First-principles data

LuScN2 (10-14) [R-3m]
functional: r²SCAN
surface formation energy: 1.32 J/m²

CuPt-ordered GaAlAs2 (10-11) [R3m]
functional: r2SCAN+rVV10
remark: may be polar
surface formation energy: 1.14 J/m²

Mg2Sn3O8 (10-12) [P63mc]
functional: r2SCAN+U
remark: may be polar
surface formation energy: 1.35 J/m²

YNbNi2Sn2 (11-20) [R3m], no spin
functional: r²SCAN
surface formation energy: 1.79 J/m²